Simulation summary

DFT-r2SCAN predicts that S on P's site in zinc-blende BP in F-43m (charge +1) has a distance from S to B (the 4 nearest B) of 1.99 Å and a stretching force constant between S and B (the 4 nearest B) of 4.3 eV/Å².
DFT-r2SCAN predicts that sulfur on the arsenic site in c-boron monoarsenide (q = +1) has a distance from S to B (the 4 nearest B) of 2.03 Å and a stretching force constant between S and B (the 4 nearest B) of 2.9 eV/Å².